DFT results

chalcostibite copper antimony disulfide, vanadium replacing copper, 1-in-8 replacement
functional: r²SCAN
energy of substitution: 0.18 eV

Ag$_{3}$Al$_{2}$Zn$_{4}$ (C2/m), Pt$_{\mathrm{Ag}}$ (next to 2 Ag, 4 Al and 6 Zn), 1-in-12 replacement
functional: PBEsol
D(E) averaged from about 0.4 eV below to about 0.4 eV above E$_{F}$: 0.293 states/eV per atom

CSi$_{3}$Sn$_{2}$ (Cm), (010)-oriented surface, 7.7 Å slab
functional: MS1
remark: doubtful: it includes the strain energy of another functional's geometry
surface formation energy: 1.17 J/m2

CrNi$_{3}$Pt (C2/m), (010)-oriented surface, 7.2 Å slab
functional: PBEsol
surface formation energy: 2.74 J/m2